Calculated properties

LaHfSbO<sub>5</sub> (Pca2<sub>1</sub>) by r²SCAN+rVV10 => formation energy -3.05 eV/atom
Fe<sub>2</sub>CoRhAl<sub>4</sub> (R-3m) by DFT-PBEsol => formation energy -0.58 eV/atom
Co<sub>4</sub>Sn<sub>5</sub> (Cmcm) by DFT (r2SCAN) => formation energy 0.13 eV/atom
ScGa<sub>5</sub>As (P2/m) by DFT (r2SCAN) => formation energy -0.38 eV/atom